Within PBE, HfTiGeSi3 (space group C2) (+1% uniaxial strain along [100], other dimensions held) is found to have a density of states within about 0.2 eV of the Fermi energy of 0.344 states/eV per atom.